Compound, Symmetry, Functional, ΔE_mix vs. P3m1 CdHgSSe and P3m1 CdHgSTe [meV per atom]
Cd3Hg3S3Te2Se, P31m, r²SCAN, -0.819